Computed values

formula & symmetry & method & mean bond length at the Ni site for 6-fold coordination [Å] \\
\hline
Ru2Ni2GeSi3 & Pm & PBE & 2.406 \\